Computed values

Q: What does DFT (r2SCAN) give for C₃Cr₂Hf₂ (C2/m)?
A: The bulk modulus B is 228 GPa.

Q: What does DFT (r2SCAN) give for Bi₂CoLa₄ (Cmmm)?
A: The bulk modulus B is 45 GPa.

Task: estimate the PET-OMat-S (machine-learned potential) result for CoNi₂W (I4/mmm).
Answer: bulk modulus B 243 GPa

Q: What does DFT-PBEsol give for AgI₄Li₂Na (Aem2)?
A: The bulk modulus B is 17 GPa.

Task: estimate the MACE-MPA-0 (machine-learned potential) result for GeO₈Si₂Zn₂ (C2/m).
Answer: bulk modulus B 154 GPa

Task: estimate the MACE-MPA-0 (machine-learned potential) result for Au₂BaBi₄ (P4₂/mnm).
Answer: bulk modulus B 49 GPa

Task: estimate the PBEsol+D3(BJ) result for AsF₄N₂P (Cm).
Answer: bulk modulus B 21 GPa

Task: estimate the SevenNet-0 (machine-learned potential) result for Ge₂NbTi₂ (P4/mbm).
Answer: bulk modulus B 137 GPa

Task: estimate the MACE-MPA-0+D3(BJ) (machine-learned potential) result for Y2ScGaN4 (C2/m).
Answer: bulk modulus B 169 GPa

Q: What does hybrid DFT (HSE06) give for NaCl-type CaTe (remark: doubtful: the differences between the cells may be largely numerical noise or rounding)?
A: The bulk modulus B is 39 GPa.
As measured, CaTe (Fm-3m) has a bulk modulus of 41.8 GPa (rocksalt).

Task: estimate the MACE-MPA-0 (machine-learned potential) result for In2GaAs2Sb (I-4m2).
Answer: bulk modulus B 49 GPa

Q: What does PET-MAD-S 1.6 (machine-learned potential) give for Br₆NaRb₂Rh (P3̄m1)?
A: The bulk modulus B is 11 GPa.